DFT results

tetragonal Rh4In3Ga in No. 123, (104) face by RPBE -> RPBE-calculated oxygen adsorption energy ΔE_O* 1.05 eV, DFT-RPBE OH adsorption energy 0.31 eV, difference in adsorption energy (O minus OH) calculated with the RPBE functional 0.74 eV
tetragonal Ca4LaTe5 in No. 139 by r2SCAN+rVV10 -> rigidity modulus 28 GPa, elastic modulus 69 GPa
monoclinic In3Ga6Se8 in No. 6, treated as non-magnetic by DFT-r2SCAN -> atomic volume 29.4 Å3/atom
monoclinic NaNi2O4 in No. 10, (001) face by r2SCAN+U -> ionization energy 2.16 eV